Simulation summary

At the LDA level, a two-dimensional structure of ordered PbS$_{0.5}$Se$_{0.5}$ (strained +1.6% along both in-plane axes) (remark: doubtful) shows a conduction band minimum below the vacuum level of 3.39 eV.